Computed values

compound, symmetry, method, result
Ca5Al2, Ibam, r2SCAN meta-GGA, Ca 3d PDOS at EF (states/eV/Ca atom) 0.19; Al 3p PDOS at EF (states/eV/Al atom) 0.58
Sr7CaCo4Fe4O24, R3m, r2SCAN+U, Sr 4d PDOS at EF (states/eV/Sr atom) 0.003; Ca 3d PDOS at EF (states/eV/Ca atom) 0.002; Co 3d PDOS at EF (states/eV/Co atom) 0.12; Fe 3d PDOS at EF (states/eV/Fe atom) 0.10; O 2p PDOS at EF (states/eV/O atom) 0.17
Ru₂NbHf, No. 225, r2SCAN meta-GGA, Hf 5d PDOS at EF (states/eV/Hf atom) 0.35; Nb 4d PDOS at EF (states/eV/Nb atom) 0.97; Ru 4d PDOS at EF (states/eV/Ru atom) 0.82
MgCoGe, P4/nmm, r2SCAN meta-GGA, Co 3d PDOS at EF (states/eV/Co atom) 0.61; Ge 4s PDOS at EF (states/eV/Ge atom) 0.045; Ge 4p PDOS at EF (states/eV/Ge atom) 0.37
Co₃Fe, No. 129, r2SCAN meta-GGA, Fe 3d PDOS at EF (states/eV/Fe atom) 0.29; Co 3d PDOS at EF (states/eV/Co atom) 0.71
MnN (manganese mononitride), No. 59, r2SCAN meta-GGA, Mn 3d PDOS at EF (states/eV/Mn atom) 0.46; N 2p PDOS at EF (states/eV/N atom) 0.21
PtY₈Te₄S₃, No. 166, r2SCAN+rVV10, Y 4d PDOS at EF (states/eV/Y atom) 0.61; Pt 5d PDOS at EF (states/eV/Pt atom) 0.061; Te 5s PDOS at EF (states/eV/Te atom) 0.006; Te 5p PDOS at EF (states/eV/Te atom) 0.079; S 3p PDOS at EF (states/eV/S atom) 0.038
Au₃Mg₂Sc, No. 164, r2SCAN meta-GGA, Sc 3d PDOS at EF (states/eV/Sc atom) 0.96; Au 5d PDOS at EF (states/eV/Au atom) 0.064